Task: estimate the HSE06 hybrid DFT result for Ti substituting for Rh in Mg2RhBiO6 (R3) (1 in 4) (remark: doubtful: it includes the strain energy of another functional's geometry).
Answer: energy of substitution -6.40 eV

Q: What does rev-vdW-DF2 give for the (110) TaAu2Cu surface (P4mm) (film 10.1 angstroms in thickness)?
A: The electron work function is 4.89 eV.

Q: What does M08-HX give for Zn_Cd (site 1 of 5) in ordered CdS0.2Se0.8 (Cm) (site fraction 1/15)?
A: The calculated max. energy gap near EF is 4.062 eV and the calculated E_LUMO − E_HOMO is 4.062 eV.

Task: estimate the PET-OMat-S (machine-learned potential) result for Sb_Se (site 1 of 3) in Nb2Mo2S5Se3 (P1) (site fraction 1/6) (remark: doubtful: it includes the strain energy of another functional's geometry).
Answer: energy of substitution 1.81 eV

Task: estimate the HSE06 hybrid DFT result for Li_Ga (site 1 of 2) in hexagonal Ga2S3 (site fraction 1/12).
Answer: calculated max. energy gap near EF 2.911 eV and calculated E_LUMO − E_HOMO 2.911 eV
When undoped Ga2S3 (α) is measured, the optical gap is 3.42 eV (77 K).

Task: estimate the r2SCAN meta-GGA result for Ga substituting for Cu in Cu2SiS3 (Cmc21) (1 in 12).
Answer: energy of substitution 1.80 eV

Task: estimate the PBE0 result for Bi_Te (site 6 of 6) in ordered Mg0.5Cd0.5Te (Pmm2) (16.7% Bi substitution).
Answer: calculated E_LUMO − E_HOMO 0.000 eV

Q: What does r2SCAN meta-GGA give for the (11-20) surface of MgCd3STe3 (R3m) (8.9 Å film)?
A: The E_vac − E_CBM is 3.77 eV.

Task: estimate the r2SCAN meta-GGA result for Mo substituting for Mn (8-fold site) in MnFe5Ge3 (P-31m) (1 in 4) (remark: doubtful).
Answer: energy of substitution 0.09 eV

Task: estimate the vdW-DF-cx result for BaAgAuF12 (Pmm2) (remark: doubtful: the gap is so narrow that the bands may be inverted).
Answer: electron band mass 0.82 m₀

Task: estimate the rVV10 result for a sheet of CdMn2Br6 (P-31m) (2 layers).
Answer: magnetic moment per atom 1.11 μB/atom

Q: What does HSE06 hybrid DFT give for neutral V_S (site 2 of 3) in Sn3PtS7Te (R3m) (24-site supercell)?
A: The calculated max. energy gap near EF is 1.255 eV and the calculated E_LUMO − E_HOMO is 1.255 eV.

Task: estimate the r2SCAN meta-GGA result for Mg2Pt9Ni (P4/mmm).
Answer: a 3.894 Å and c-axis lattice parameter 11.72 Å

Task: estimate the GGA-PBEsol result for SrCa2Zn3 (P4/mmm) (remark: without LO-TO splitting).
Answer: maximum zone-center phonon frequency (no LO-TO splitting) 172 1/cm

Task: estimate the PBEsol+DMFT result for Nb4Mn5Al (P4/mmm).
Answer: largest local d moment surviving at long times in the paramagnet 0.716 Bohr magnetons, highest instantaneous on-site magnetic moment of the d electrons 2.017 Bohr magnetons and mass enhancement factor 1.535

Task: estimate the r2SCAN meta-GGA result for Mo3InS3 (P6_3/m).
Answer: formation energy per atom -0.62 eV/atom

Q: What does DFT-LDA give for the (10-11) ScCo6Ge6 surface (P6/mmm) (film 7.5 angstroms in thickness) (remark: doubtful: it includes the strain energy of another functional's geometry)?
A: The γ_surf is 1.96 J/m^2.

Task: estimate the MACE-MPA-0 (machine-learned potential) result for UPtAl (P-62m).
Answer: V/N 19.5 A^3/atom

Task: estimate the HSE06+D3 result for Hf2TeSH2Br2 (Pm).
Answer: V/N 19.6 A^3/atom

Task: estimate the GGA-PBEsol result for BaRh3Zn2 (P6/mmm).
Answer: incompressibility 125 GPa

Task: estimate the PET-OMat-S (machine-learned potential) result for Cs_Rb in Rb2MnBr4 (I4/mmm) (site fraction 1/8).
Answer: energy of substitution -0.14 eV

Q: What does GGA-PBEsol give for NbV2Ga3F18 (P-1) (remark: doubtful)?
A: The V/N is 15.1 A^3/atom.

Task: estimate the PET-OMAD-S (machine-learned potential) result for Pb_Sb in NiSnSb (R-3m) (site fraction 1/8).
Answer: energy of substitution 0.30 eV

Q: What does Stillinger-Weber (force field) give for ZnHg3SSeTe2 (Fmm2)?
A: The V/N is 28.5 A^3/atom.